| Compound | Space group | Case | Theory | Result |
|---|---|---|---|---|
| CdZn3S2Te2 | P3m1, trigonal | neutral sulfur-site vacancy (V_S) (next to 3 Cd and 1 Zn), 32-atom cell, μ_i = μ_i(pure element) | DFT-LDA | energy of formation 3.19 eV |
| Ti6RuFe | - | (100)-cut slab, film thickness ca. 11 Å, Miller indices {110} referred to the underlying tetragonal lattice | HSE06 hybrid DFT | electron work function 4.20 eV |